First-principles data

Formula  System  Theory  Remark  net number of Ru atoms deposited per unit area per cycle at 200 °C [atoms/nm²]  net number of Ru atoms deposited per unit area per cycle at 300 °C [atoms/nm²]  net number of Ru atoms deposited per unit area per cycle at 400 °C [atoms/nm²]
Ru deposition on an Ru(0001) substrate by thermal ALD with sequential exposures to Ru(CO)5 and then O3  doses: 10 Pa for 2 s then 100 Pa for 10 s, with 5 s purges  a mean-field microkinetic model on rev-vdW-DF2 (worse than guessing on published processes)  this model missed its lab check; the model has no sink for the precursor's carbon, so any that stays limits growth; unlimited, CVD-like growth from an endless supply of gas, with solid C favoured  2000  130000  130000